First-principles data

Si0.5Ge0.5(100)-(2×1):Cl (one Cl per dimer atom), etch step (*Ge)SiCl3 + *Ge-Cl → *Ge-*Ge + SiCl4(g), where the two that stay were already bonded before the step (SiCl4 leaving, with a neighbour's Cl; once the site has reacted with 2 HCl), at the Si that starts bonded to Cl at 2.03, Cl at 2.03, Cl at 2.04 and Ge at 2.43 Å, whose 2.43 Å bond breaks, 1.22 nm² cell by HSE06-D3(BJ)//r2SCAN+rVV10 with a ωB97M-V cluster correction (remark: r2SCAN+rVV10 missed its lab check on barriers; includes the strain of a crowded layer; one random arrangement of the alloy) -> activation barrier 1.34 eV
elementary step CHCHC* → C2H2* + C* on NiSi(111) with mixed Ni/Si termination by optB88-vdW//rev-vdW-DF2 (remark: the same calculation in rev-vdW-DF2 missed its lab check; the surface itself rearranges; a much lower path may exist) -> activation barrier from the adsorbed reactant 1.81 eV
amorphous SiO2 with 4.1 OH per nm², reaction O-H* + O-AlMeCl* → (O)2AlCl* + CH4 (later ligand exchange; following O-H* + AlMe2Cl → O-AlMeCl* + CH4; the grafted Al is bonded to one O and one OH of the surface), 1.45 nm² cell by transition-state theory on rev-vdW-DF2//r2SCAN+rVV10 (remark: r2SCAN+rVV10 missed its lab check on barriers; one patch of a glass that a learned potential made) -> log10 of the rate constant of crossing the barrier in s⁻¹ (100 °C) -3.3, log10 of the rate constant of crossing the barrier in s⁻¹ (200 °C) 0.1, log10 of the rate constant of crossing the barrier in s⁻¹ (300 °C) 2.4, log10 of the rate constant of crossing the barrier in s⁻¹ (400 °C) 4.0
gas-phase bond fission of SnF2Cl yielding SnF2 + Cl by B2GP-PLYP-D3(BJ)//ωB97X-D3(BJ) (remark: not checked against measurements) -> bond dissociation energy at 0 K 1.46 eV
Sn5Rh6B2 (space group P-62m), r2SCAN structure by LAK -> product ρλ of resistivity and mean free path (constant mean free path, along a) 26.5 ×10⁻¹⁶ Ω m², product ρλ of resistivity and mean free path (constant mean free path, along c) 20.1 ×10⁻¹⁶ Ω m², product ρλ of resistivity and mean free path (constant mean free path, from the conductivity's mean over directions) 23.9 ×10⁻¹⁶ Ω m²
amorphous Si3N4 with surface densities of 4.3 NH2 and 4.3 NH per nm², reaction N-H* + Si2Cl6 → N-SiCl3* + SiHCl3, 1.16 nm² cell by rev-vdW-DF2//r2SCAN+rVV10 (remark: r2SCAN+rVV10 missed its lab check on barriers; a higher saddle may lie on the way; includes a surface proton's move; its edge-sharing tetrahedra may be unusually reactive; one patch of a glass that a learned potential made; the slab has a lower form) -> activation barrier (from the adsorbed state) 0.72 eV
SiO2/Si(110) stack, Si atom (bonded to 3 Si at 2.35 to 2.41 Å; 3.5 Å from the defect's centre; 8.4 Å into the Si from the interface) at a Si vacancy (charge -2; 6.7 Å into the Si from the interface) in a stack by r2SCAN ΔSCF on HSE06 geometries (remark: atoms' shifts narrowly missed their lab check; one small model of the interface; the frozen core made Si's shifts 12% too large in test molecules) -> core-level Si 2p binding-energy shift (relative to the same atom without the defect) -0.98 eV
(10-10) 180° domain wall in wurtzite GaN, the zigzag inversion boundary IDB*, at +2% biaxial strain across the polar axis by DFT (PBEsol) (remark: not checked against measurements) -> wall energy 282.4 mJ/m², barrier for the whole wall to move one step 455.3 mJ/m², change in polarization across the wall 253.0 μC/cm²
splitting of surface-bound C2H4 into 2 surface-bound CH2 fragments on silicon-terminated Mo5Si3(110) by rev-vdW-DF2 (remark: this method missed its lab check) -> activation barrier from the adsorbed reactant 1.42 eV, energy of the transition state relative to the gas-phase reactant -0.03 eV
diamond cubic Si, B_{Si}–v_{Si}, charge -1, spin 1, about C3v symmetry, nucleus: Si with 4 Si at 2.36 to 2.37 Å, 3.99 Å from the atom with the most spin, mean of 6 alike by r2SCAN on HSE06 geometries (remark: the isotropic part lacks core polarization) -> isotropic ²⁹Si hyperfine coupling a -14.5 MHz, axial ²⁹Si hyperfine coupling b (A∥ = a + 2b) -2.00 MHz
SiOₓ (amorphous, x = 1.75, cell formula Si40O70), reaction Si-O + H2O → Si-OH + H-O of one molecule with one Si-O bond, at one 1.64 Å bond picked for a low transition state and for a low product, with the attacked Si bonded to 3 O and 1 Si, and the leaving O to 2 Si at an angle of 139° to the bond, at the transition state by r2SCAN+rVV10 (remark: the glass is a bond-switching model) -> imaginary wavenumber with the rest of the glass held still 454 cm-1, distance from the attacked Si to the leaving O 2.03 Å, distance from the attacked Si to the molecule's O 1.76 Å, distance from the molecule's O to the transferred H 1.08 Å, distance from the leaving O to the transferred H 1.37 Å
amorphous In-Zn mixed oxide with a molar In-to-Zn ratio of 1:5, O atom (of a hydroxyl; neighbours Zn at 1.98 Å (which has 4 O), Zn at 2.00 Å (4 O), Zn at 2.13 Å (4 O); H at 0.968 Å; 0.97 Å from the defect) at interstitial H (charge +1; as a hydroxyl; nearest metals Zn at 2.5 Å, Zn at 2.5 Å, Zn at 2.6 Å, Zn at 2.7 Å and Zn at 2.8 Å) by r2SCAN meta-GGA (remark: such values missed their lab check; a learned potential made the glass; includes a lasting rearrangement of the glass) -> quadrupole coupling C_Q of ¹⁷O -6.87 MHz, field-gradient asymmetry η 0.10
the reaction Rh(CH2CHCHCH2)* + O* → Rh* + CH2CHCHCH2O* on Rh(111) by harmonic transition-state theory on rev-vdW-DF2 (remark: this method missed its lab check on barriers; the saddle is only one stage's, and another may be higher; DFT didn't follow the whole path) -> log10 of the forward rate constant in s⁻¹ (200 °C, per site at unit coverages) -3.3, log10 of the forward rate constant in s⁻¹ (300 °C, per site at unit coverages) -0.6, log10 of the forward rate constant in s⁻¹ (400 °C, per site at unit coverages) 1.3, log10 of the backward rate constant in s⁻¹ (300 °C, per site at unit coverages) 6.6
wurtzite AlN (space group P63mc), point defect Zn_{Al}, charge -1, no free-carrier scattering, 1e20 defects/cm³ by HSE06 (partly with r2SCAN force constants) + T-matrix and Boltzmann transport (remark: the same calculation in r2SCAN missed its lab check on dopants that give free carriers; the defect's scattering is probably a little low) -> mean phonon-defect scattering rate from the force-constant change alone (2 THz) 0.072 ns⁻¹, mean phonon-defect scattering rate from the force-constant change alone (3 THz) 0.39 ns⁻¹, mean phonon-defect scattering rate from the force-constant change alone (4 THz) 1.4 ns⁻¹, mean phonon-defect scattering rate from the force-constant change alone (6 THz) 21 ns⁻¹, mean phonon-defect scattering rate from the force-constant change alone (8 THz) 65 ns⁻¹, mean phonon-defect scattering rate from the force-constant change alone (12 THz) 59 ns⁻¹
gas-phase reaction InBr3(NH3) → InBr3 + NH3 by CCSD(T)//PBE0-D3(BJ) -> bond dissociation enthalpy at 298 K 111.9 kJ/mol
Pt substituting for W in free-standing monolayer 2H-WSe2 by HSE06 hybrid DFT -> most stable charge with Fermi level in mid gap 0.00 e, highest stable charge 1 e, lowest stable charge -1 e
bare Ru(0001), C atom (bonded to H, 2 C and Hf; one of 5 alike) of intact adsorbed HfCp2Me2, coverage 0.99 per nm² by r2SCAN on r2SCAN+rVV10 geometries (remark: at best metastable, as a reacted form is lower; a charge-transfer final state, so the main line may lie higher) -> Bader charge of C (with the core hole, counting its charge) -1.29 e, adsorbate's gain of Bader electrons with the core hole (which overstates the charge transfer) 0.80
Ba3Al2Ge2 (space group Immm), r2SCAN structure, axes a < b < c by LAK -> ballistic conductance per area (across the (111) plane) 0.210 ×10¹⁵ S/m²
ionizing electron–Sc(NH2)2 collision producing Sc(NH2) + NH2⁺ + 2e in the gas phase by PBE0-D3(BJ)//ωB97X-D3(BJ) (remark: not checked against measurements) -> thermochemical threshold energy at 0 K 15.02 eV
interstitial C at the coincidence interface of B20 CoSi(001) with two sheets of graphene, most stable site, one solute atom per 0.77 nm², matched at 4:15 surface cells, rotated by 15°, graphene strained by 0.8% and -3% by r2SCAN+rVV10 (remark: an idealized interface, with no sites tried inside the graphene; may not be fully relaxed; the host has moments that may be an artifact; the interface was relaxed in a higher electronic state) -> shortest C-Si distance from the solute 1.76 Å, shortest C-Co distance from the solute 1.95 Å, Bader charge of the C solute -2.14 e, Hirshfeld magnetic moment of the C solute 0.02 μB, Voronoi volume of the C solute 10.7 Å³
gas-phase ion-pair formation e⁻ + Ir(acac)(CO)2 → Ir(acac)(CO)⁻ + CO⁺ + e⁻, acac: acetylacetonato by r2SCAN-D4//ωB97X-D3(BJ) (remark: not checked against measurements) -> thermochemical threshold energy at 0 K 15.38 eV
glassy InGaZnO4, reaction In-O + H2O → In-OH + H-O of one molecule with one In-O bond, at one 2.19 Å bond picked as typical, with the attacked In bonded to 6 O, and the leaving O to 4 In at angles of 108°, 112° and 139° to the bond by transition-state theory on r2SCAN+rVV10 (remark: not checked against measurements; a learned potential made the glass; other bonds change too; may be several orders of magnitude too high; the search is unsure in glasses with a metal; the attacked bond doesn't fully break; no tunnelling or back reaction) -> log10 of the rate per bond in s⁻¹ (in equilibrium with the gas at 1 bar, 25 °C) -13.7
amorphous 2:3:1 indium-gallium-zinc oxide, O atom (bonded to 2 In and 1 Ga; 2.10 Å from the defect) at interstitial H (charge +1; as a hydroxyl; nearest metals In at 2.7 Å, In at 2.8 Å, In at 2.9 Å, In at 2.9 Å and In at 3.0 Å) by r2SCAN meta-GGA (remark: such values missed their lab check; a learned potential made the glass) -> quadrupole coupling C_Q of ¹⁷O 5.19 MHz, field-gradient asymmetry η 0.39
[Sn(HO2)(OH)4(H2O)]⁻ anion in water, octahedral, singlet, ligand bound by 1 O, protonated at O; ligand, in any protonation state: peroxide by ωB97M-V/SMD//B3LYP-D4 with no outer waters -> intrinsic atomic orbital charge on Sn 1.92 e, intrinsic atomic orbital charge on the HO2 ligand -0.70 e, mean intrinsic atomic orbital charge per hydroxide ligand -0.59 e, intrinsic atomic orbital charge on the water ligand 0.13 e, intrinsic atomic orbital charge on the most positive H 0.431 e
AlH3Br adsorbed on Al-terminated Al3Ti(110) by rev-vdW-DF2 (remark: this method missed its lab check; some starts fell apart, so it may be short-lived) -> formation energy (against Al(s), HBr(g) and H2(g)) -2.18 eV
C2H4 adsorbate on NiSi2(111), Si-terminated by rev-vdW-DF2 (remark: this method missed its lab check on binding energies) -> harmonic free energy of adsorption at 10 Pa (200 °C) 0.12 eV, harmonic free energy of adsorption at 10 Pa (300 °C) 0.37 eV, harmonic free energy of adsorption at 10 Pa (400 °C) 0.62 eV
amorphous In-Zn mixed oxide with a molar In-to-Zn ratio of 1:3, O atom (neighbours Zn at 2.03 Å (which has 5 O), In at 2.04 Å (5 O), Zn at 2.05 Å (4 O), Zn at 2.11 Å (4 O); 2.87 Å from the defect) at interstitial H (charge -1; as H on metal; nearest metals Zn at 1.7 Å, Zn at 1.8 Å, In at 2.7 Å, Zn at 2.7 Å and Zn at 2.9 Å) by LAK on r2SCAN geometries (remark: such values missed their lab check; a learned potential made the glass; usually not the lowest form at this charge; the sign means little, as η is near 1) -> quadrupole coupling C_Q of ¹⁷O 2.05 MHz, field-gradient asymmetry η 0.96
clean Mo(110) surface, reaction [C5H7O2]* + Mo(MeCp)(CO)2(NO) → [C5H7O2]Mo(MeCp)(CO)(NO)* + CO (Mo(MeCp)(CO)2(NO) = dicarbonyl(methylcyclopentadienyl)(nitrosyl)molybdenum) at a full inhibitor layer of acetylacetone (enol) (bound by Hacac → C5H7O2* + ½ H2; 3.3 per nm²), 1.54 nm² cell, gas at 10 Pa by transition-state theory on r2SCAN+rVV10 (remark: not checked against measurements; an unconfirmed saddle; with estimated vibrations) -> log10 of the prefactor of the reaction from the adsorbed state in s⁻¹ (250 °C) 9.6, log10 of the rate constant of the reaction from the adsorbed state in s⁻¹ (250 °C) -14.7
Al adatom on free-standing monolayer h-BN by r2SCAN+rVV10 (remark: not checked against measurements) -> formation energy when neutral (from fcc Al) 3.44 eV
the gas-phase reaction AlMeCl2 + HF → AlFCl2 + CH4 by transition-state theory on ωB97M-V//PBE0-D3(BJ) (remark: not checked against measurements; the reactants first form a complex; the barrier from the reactants' complex may be much higher) -> log10 of the rate per molecule in s⁻¹ under 100 Pa of the co-reactant (200 °C) 4.4, log10 of the rate per molecule in s⁻¹ under 100 Pa of the co-reactant (300 °C) 4.2, log10 of the rate per molecule in s⁻¹ under 100 Pa of the co-reactant (400 °C) 4.0
IrAl3 (space group P63/mmc), r2SCAN structure by HSE06 hybrid DFT -> ballistic conductance per area (across the (0001) plane) 0.322 ×10¹⁵ S/m², ballistic conductance per area (across the (10-10) plane) 0.228 ×10¹⁵ S/m², ballistic conductance per area (across the (11-20) plane) 0.230 ×10¹⁵ S/m², ballistic conductance per area (across the (10-11) plane) 0.248 ×10¹⁵ S/m²
gas-phase ion-pair dissociation e⁻ + NClBr → NBr⁺ + Cl⁻ + e⁻ by CCSD(T)//ωB97X-D3(BJ) (remark: not checked against measurements) -> thermochemical threshold energy at 0 K 8.82 eV